formula & space group & case & theory & electronic DOS in a window of about ±0.4 eV centered on the Fermi energy [states/eV per atom] \\
\hline
Ga5As3Te3 & Pmm2 & Cd substituting for Ga (next to 3 As and 1 Te), 1 in 15 & r2SCAN+D3(BJ)-ATM & 0.115 \\